DFT results

c-Si, (Al_Si–Au_Si) defect complex, overall spin moment 2 μB when the defect charge is 0, 1 μB when it is -1 by DD-r2SCAN (remark: the spin is unsure; from an extrapolated curve; such barriers missed their lab check, and real ones can be far lower) => height of the crossing point above the initial-state minimum in the configuration coordinate diagram, electron capture at q = 0 0.37 eV, classical hole trapping barrier from configuration-coordinate potential energy curves, defect charge -1 before capture 0.44 eV
α-cristobalite SiO₂(101) with 4.9 single Si-OH groups per nm², reaction O-SiMe3* + O3 → O-SiMe2(OOOMe)* (oxidant's insertion; following O-H* + SiMe3(NMe2) → O-SiMe3* + HNMe2; the grafted Si is bonded to one O of the surface), 1.63 nm² supercell by rev-vdW-DF2//r2SCAN+rVV10 (remark: not checked against measurements) => reactant adsorption energy (negative if bound) -0.28 eV, reaction energy from separated reactants to product -2.83 eV, reaction energy for the lowest-energy site found, from separated reactants to product -2.94 eV
gallium zinc oxide (amorphous, 1 Ga per 2 Zn), O atom (bonded to 2 Ga and 1 Zn; 2.91 Å from the defect) at an O vacancy holding one H (charge -1; as H on metal; the missing O was bonded to 2 Ga and 2 Zn; nearest metals Ga at 1.8 Å, Zn at 2.6 Å, Zn at 2.8 Å, Zn at 3.3 Å and Zn at 3.4 Å) by r2SCAN (remark: such values missed their lab check; a learned potential made the glass; metals trap two of the electrons, and in HSE06 such forms are almost never as stable as charge +1; includes a lasting rearrangement of the glass) => C_Q(¹⁷O) 4.51 MHz, EFG tensor asymmetry 0.17
the reaction Rh(acac)(cod)(g) + 41/6 Zn(C2H5)2(g) → Rh(s) + 41/6 Zn(g) + CH2CO(g) + 56/3 C2H4(g) + CO(g) + 16/3 H2(g), acac: acetylacetonate, cod: 1,5-cyclooctadiene by ωB97M(2) with measured sublimation enthalpies (remark: the same calculation in ωB97M-V missed its lab check) => reaction enthalpy at 298 K 18.74 eV
hexagonal TiB₂ [P6/mmm], Ruᵢ migration by PBEsol on r2SCAN geometries (remark: not checked against measurements) => migration barrier within the (001) plane 0.28 eV, barrier to long-range 3D migration 1.81 eV
Br_ad on free-standing ML h-BN by dielectric-dependent range-separated hybrid r2SCAN => highest stable charge state 1 e, minimum stable defect charge q_min -1 e
clean NiSi(010) (Pnma setting, b the shortest axis), Al atom (bonded to 3 C, and to 2 Ni of the surface) of intact adsorbed AlEt3, at a coverage of 0.89/nm² by r2SCAN ΔSCF on r2SCAN+rVV10 geometries (remark: not checked against measurements; the thin slab distorts; the surface is metastable, as it has a lower form; at best metastable, as a reacted form is lower) => core-level Al 2p3/2 binding-energy shift (relative to Al bonded to 3 C in gaseous AlEt3, after adding the adsorbate-free surface's work function) -1.91 eV, initial-state part of the Al 2p3/2 shift (relative to Al bonded to 3 C in gaseous AlEt3, after adding the adsorbate-free surface's work function) 0.66 eV, final-state (screening) part of the Al 2p3/2 shift (relative to Al bonded to 3 C in gaseous AlEt3, after adding the adsorbate-free surface's work function) -2.57 eV
beta-Si₃N₄ [P6₃/m], (Ti_Si–V_N) defect complex, charge -3, spin 1, on the N site with 3 Si at a mean 1.74 Å, about Cs symmetry, nucleus: Si with 4 N at 1.71 to 1.75 Å, 5.14 Å from the atom with the most spin, mean of 2 alike by DD-PBE0 on HSE06 geometries (remark: the ground state is unsure; the isotropic part lacks core polarization) => isotropic hyperfine constant a(²⁹Si) -5.31 MHz, anisotropic part b of the silicon-29 hyperfine interaction (where A∥ = a + 2b) -0.28 MHz